Computed values

r²SCAN+rVV10 predicts that monolayer SnO on Ti(0001) (remark: the sheet didn't stay whole) has a W<sub>ad</sub> (unrelaxed) of 1.842 J/m^2, an interface distance d of 2.493 Å, a work function Φ of the contact of 4.580 eV and a vacuum level with the sheet relative to that without it of -0.740 eV. r²SCAN+rVV10 with HSE06 band edges gives single-layer TiS<sub>3</sub> supported on NiAl(110) (remark: this method failed a lab check: a barrier's change between two contacts, against spectra) an electron Schottky barrier of 0.131 eV and a hole Schottky barrier of 0.985 eV. r²SCAN+rVV10 gives Bi(01-12)/NbRuSb(110) a shortest nearest-neighbour distance across the interface of 2.71 Å and an interface dipole Δ of -0.14 eV. r²SCAN with HSE06 band edges predicts that a CuPt gate electrode on amorphous Al<sub>2</sub>O<sub>3</sub> (remark: a learned potential made the glass; doubtful) has a hole Schottky barrier of 3.437 eV. r²SCAN+rVV10 gives Fm-3m Co(100) on I4/mcm Fe2B(001) a work of separation per unit area of 5.48 J/m^2, a shortest nearest-neighbour distance across the interface of 2.11 Å and a work function difference (film minus the substrate) of -1.11 eV. r²SCAN+rVV10 gives Pca21 HfO2(100) on Pca21 ZrO2(100) a work of separation per unit area of 3.75 J/m^2, a shortest nearest-neighbour distance across the interface of 2.13 Å and an interface dipole Δ of 0.18 eV. r²SCAN+rVV10 with HSE06 band edges predicts that InGaAs<sub>2</sub>(112) [zincblende (110)] grown on ZnSnP<sub>2</sub>(110), lattice match 3 (remark: not checked against measurements) has a valence-band offset (film minus the substrate) of 0.48 eV and a conduction-band offset (film minus the substrate) of -0.67 eV. r²SCAN+rVV10 gives trigonal SiO<sub>2</sub>(10-10)/TiAl(101) (remark: this method missed its lab check) a zero-frequency relative permittivity of the film in the normal direction of 4.60. r²SCAN+rVV10 with HSE06 band edges predicts that cubic CdSe(110) grown on K<sub>2</sub>S<sub>3</sub>(110) has a valence-band offset (film minus the substrate) of -0.29 eV and a conduction-band offset (film minus the substrate) of -1.27 eV. r²SCAN+rVV10 predicts that CdZnTe<sub>2</sub>(112) [zincblende (110)]/Y<sub>2</sub>O<sub>3</sub>(110) has a work of separation per unit area of 0.56 J/m^2, a shortest nearest-neighbour distance across the interface of 1.97 Å and an interface dipole Δ of 1.75 eV. r²SCAN+rVV10 gives single-layer WSe<sub>2</sub> supported on Au(110) a W<sub>ad</sub> (unrelaxed) of 0.740 J/m^2, an interface distance d of 2.612 Å, a work function Φ of the contact of 4.993 eV and a vacuum level with the sheet relative to that without it of -0.833 eV. r²SCAN+rVV10 predicts that SiO<sub>2</sub>(101) (P4<sub>1</sub>2<sub>1</sub>2)/single-layer GaSe (remark: an idealized interface; this method failed its lab check) has a static (relaxed-ion) inverse interfacial capacitance of -3.9 m²/F and an EOT increase with ions allowed to relax of -1.3 Å.